Calculated properties

Q: What does r²SCAN+rVV10 give for an unsupported (001) nanosheet comprising 6 cationic layers of m-ZrO2 (P21/c) (at -1.5% biaxial strain, bare) (remark: not checked against measurements)?
A: The longitudinal in-plane stress along the cell's 5.05 Å side in an equally strained bulk crystal (tension taken as positive) is -6.18 GPa, the tension-positive in-plane stress of the strain-matched bulk at right angles to the 5.05 Å cell edge is -6.64 GPa, the magnitude of the in-plane shear stress along the 5.05 Å cell edge in the bulk crystal at the same strain is 0.00 GPa, the surface stress σs parallel to the 5.05 Å side of the cell (+ tensile, − compressive) is 3.27 N/m, the tension-positive surface stress at right angles to the cell's 5.05 Å side is 5.91 N/m and the absolute off-diagonal component of the surface stress tensor, with one axis along the 5.05 Å cell edge is 5.25 N/m.